DFT results

DFT-r2SCAN gives dilute F_P in MoP [P6̄m2] a solute misfit volume of -0.6 Å³ per solute atom and a maximum binding energy between the solute and a neighbouring vacancy of 0.94 eV.

r²SCAN with HSE06 band edges gives Hf_Zn in ZnO (in the growth that favours it most) (remark: further charges may be stable) a formation energy at the VBM for charge state +2 of -3.26 eV, a formation energy at the VBM for charge state +1 of -0.86 eV and a formation energy at the VBM for charge state 0 of 1.64 eV.

r²SCAN+rVV10 predicts that La₂AuInTe₅ [Cmc2₁] has a zz component of the Au electric-field-gradient tensor in its principal axis system of 27.0 ×10²¹ V/m², an EFG asymmetry (Au) of 0.19, a magnitude of CQ(Au) of 357 MHz and a highest Au NQR frequency of 180 MHz.

DFT-r2SCAN predicts that MnIr₄ [I4/m] has a zz component of the Ir electric-field-gradient tensor in its principal axis system of 3.75 ×10²¹ V/m² and an EFG asymmetry (Ir) of 0.53.

r²SCAN with HSE06 band edges predicts that a vanadium antisite on the Bi site in tetragonal zircon BiVO₄ has a (+2/+1) double donor level above the valence band of 1.43 eV, a (+2/+1) double donor level below the conduction band of 2.31 eV, a (+1/0) donor level above the valence band of 1.95 eV, a (+1/0) donor level below the conduction band of 1.79 eV, a (0/-1) acceptor level above the valence band of 2.78 eV and a (0/-1) acceptor level below the conduction band of 0.96 eV.

r²SCAN+U gives Ba₄NiO₆ [R3̄c] a polaron mass for holes of 3.2 m_0.

DFT-r2SCAN gives LiErS2 [R-3m] a polaron mass for holes of 2.2 m_0.

r²SCAN with HSE06 band edges predicts that Y_Sc in Y₂ScN₃ [P3̄m1] (in the growth that favours it most) has a formation energy at the VBM for charge state 0 of -0.09 eV.